LuNi4B in P6/mmm; DFT (r2SCAN); abs(ΔV)/number of H atoms inserted 2.1 Å3